Simulation summary

Within PBE+D3, a neutral aluminum self-interstitial in wurtzite aluminum nitride in P63mc, No. 186 (36-site supercell) is found to have a total spin moment per cell of 0.926 μB and a largest local magnetic moment (spin contribution) of 0.305 μB.